First-principles data

CuAu-ordered CuInS2
functional: DFT (PBEsol)
elastic constant C44: 35.62 GPa
Hill-averaged Poisson ratio: 0.345
aggregate compressional wave velocity VP: 4.801 km s⁻¹
isotropic aggregate VS: 2.334 km s⁻¹
Debye temperature from elastic wave velocities: 283.9 K
experiment: CuInS2 (chalcopyrite, I-42d): Debye temperature = 264 K

InAlAsBi (space group P-4m2)
functional: PET-MAD-S 1.6 (machine-learned potential)
elastic constant C44: 33.49 GPa
Hill-averaged Poisson ratio: 0.287
aggregate compressional wave velocity VP: 3.736 km s⁻¹
isotropic aggregate VS: 2.043 km s⁻¹
Debye temperature from elastic wave velocities: 218.1 K